First-principles data

orthorhombic intermetallic Mg$_4$AuIn (Pmmm, #47) was studied in r²SCAN, where its volume equals 22.2 Å³ per atom.
Cu2HgF4 (C2/c) was studied in r²SCAN, where its states at Fermi level with spin-orbit coupling equals 0.26 per eV per atom.